DFT results

## NaI(110) (Fm-3m) on a Ca2Sn(100) (Pnma) substrate
r²SCAN+rVV10 with HSE06 band edges results
valence offset (film less substrate): -3.27 eV
conduction offset (film less substrate): 0.822 eV

## P4/mbm RbAlF4(001) on Fm-3m PbTe(100)
r²SCAN+rVV10 with HSE06 band edges results
valence offset (film less substrate): -3.04 eV
conduction offset (film less substrate): 6.23 eV

## P21/c Ba2TiO4(001) on Fm-3m BaO(100)
r²SCAN+rVV10 with HSE06 band edges results
valence offset (film less substrate): -1.34 eV
conduction offset (film less substrate): 1.20 eV

## R-3m RbSmS2(10-14) on F-43m InP(110)
r²SCAN+rVV10 with HSE06 band edges results
remark: 4f levels left out
valence offset (film less substrate): -0.833 eV
conduction offset (film less substrate): 0.875 eV

## SrTiO3(100) (Pm-3m) on a WSe2(0001) (P6_3/mmc) substrate
r²SCAN+rVV10 with HSE06 band edges results
valence offset (film less substrate): -1.66 eV
conduction offset (film less substrate): 0.262 eV

## P63/mmc SrCuAs(0001) on R3m Sb2TeSe2(0001)
r²SCAN+rVV10 with HSE06 band edges results
valence offset (film less substrate): 1.09 eV
conduction offset (film less substrate): 1.11 eV

## RbTbSe2(10-14) (R-3m) on an InP(110) (F-43m) substrate
r²SCAN+rVV10 with HSE06 band edges results
remark: 4f levels left out
valence offset (film less substrate): -0.125 eV
conduction offset (film less substrate): 1.03 eV

## PbS(100) (Fm-3m) on a KSmS2(10-14) (R-3m) substrate
r²SCAN+rVV10 with HSE06 band edges results
remark: 4f levels left out
valence offset (film less substrate): 1.47 eV
conduction offset (film less substrate): -1.18 eV

## Nd2O3(0001) (P-3m1) on a La2O3(0001) (P-3m1) substrate, lattice match 2
r²SCAN+rVV10 with HSE06 band edges results
remark: 4f levels left out
valence offset (film less substrate): 0.0352 eV
conduction offset (film less substrate): 0.0337 eV

## BaO(100) (Fm-3m) on a NaMgAs(001) (P4/nmm) substrate
r²SCAN+rVV10 with HSE06 band edges results
valence offset (film less substrate): -1.75 eV
conduction offset (film less substrate): -0.282 eV

## La2Si2O7(001) (P2_1/c) on a MgF2(101) (P4_2/mnm) substrate
r²SCAN+rVV10 with HSE06 band edges results
valence offset (film less substrate): 2.96 eV
conduction offset (film less substrate): 0.282 eV

## LiO(10-10) (P6_3/mmc) on an AlN(10-10) (P6_3mc) substrate
r²SCAN+rVV10 with HSE06 band edges results
valence offset (film less substrate): -0.131 eV
conduction offset (film less substrate): -1.41 eV

## I-42d CdSnAs2(100) on Pm-3m BaSnO3(100), fit 2
r²SCAN+rVV10 with HSE06 band edges results
valence offset (film less substrate): 2.71 eV

## Cu2SiSe3(010) (Cc) on a Cu2S(100) (P4_32_12) substrate
r²SCAN+rVV10 with HSE06 band edges results
valence offset (film less substrate): 0.137 eV
conduction offset (film less substrate): 0.233 eV

## MgO(100) (Fm-3m) on a MgI2(0001) (P-3m1) substrate
r²SCAN+rVV10 with HSE06 band edges results
valence offset (film less substrate): 0.590 eV
conduction offset (film less substrate): 3.14 eV

## I4/mmm Ba2PbO4(001) on F-43m NbRuSb(110), fit 2
r²SCAN+rVV10 with HSE06 band edges results
valence offset (film less substrate): -2.11 eV
conduction offset (film less substrate): -0.698 eV